Computed values

Within LDA, a 2D sheet of Ga<sub>2</sub>SeS (remark: doubtful) is found to have an electron affinity of 3.82 eV.
A 2D sheet of WSSe (2L, parallel, top-layer S over bottom-layer Se) was studied in PBE+D3(BJ) (remark: doubtful), where its electron affinity equals 3.26 eV.